Simulation summary

Q: What does HSE06 on r²SCAN geometries give for an O atom (bonded to 2 In and 1 Ga; 3.34 Å from the defect) at interstitial H (charge -1; as a hydroxyl; nearest metals Ga at 2.4 Å, Zn at 2.6 Å, In at 2.6 Å, Ga at 3.0 Å and Ga at 3.1 Å) in a-InGaZnO4 (low density, 4.75 g/cc) (remark: such values missed their lab check; a learned potential made the glass; metals trap two of the electrons, and in HSE06 such forms are almost never as stable as charge +1; includes a lasting rearrangement of the glass)?
A: The C_Q(¹⁷O) is 6.07 MHz.